DFT results

[DD-PBE0 on HSE06 geometries] monoclinic HfO2, nearest-neighbor Sn_Hf–Sc_Hf pair, charge 0, spin 1/2, about C1 symmetry, nucleus: Hf with 7 O at 2.03 to 2.21 Å, 2.14 Å from the atom with the most spin (remark: the isotropic part lacks core polarization): ¹⁷⁷Hf Fermi contact hyperfine interaction = -18.3 MHz, ¹⁷⁷Hf dipolar HFC A_dip (A∥ = A_iso + 2A_dip) = -0.76 MHz
[PBEsol on HSE06 geometries] ordered Hf0.5Zr0.5O2 [Pc, monoclinic], nearest-neighbor H_i–La_Zr pair, polar orthorhombic phase, Hf and Zr in alternate (001) planes, charge +1, spin 1/2, about C1 symmetry, nucleus: Hf with 7 O at 2.01 to 2.28 Å, 4.01 Å from the atom with the most spin (remark: a lower, rearranged state exists; the isotropic part lacks core polarization): ¹⁷⁷Hf Fermi contact hyperfine interaction = 9.84 MHz, ¹⁷⁷Hf dipolar HFC A_dip (A∥ = A_iso + 2A_dip) = 5.19 MHz